First-principles data

Compound	Symmetry	System	Functional	Substitution energy [eV]
hexagonal MgB2	-	Be_{Mg}, 1 in 24	SevenNet-l3i5 (machine-learned potential)	0.77
In7N3P3As	Cm	Zn substituting for In (site 3 of 7), 1 in 14	PET-OMAD-S (machine-learned potential)	0.22